Computed values

MgCd3In2Bi2 (Fmmm, #69) was studied in HSE06 (remark: doubtful: the cell and its end members may not have kept one structure), where its Mg2InBi–Cd2InBi mixing energy (P4/mmm endmembers as reference) equals -12.02 meV per atom.
MgCdInBi (Pmmm) was studied in HSE12s (remark: doubtful), where its Mg2InBi–Cd2InBi mixing energy (P4/mmm endmembers as reference) equals -19.04 meV per atom.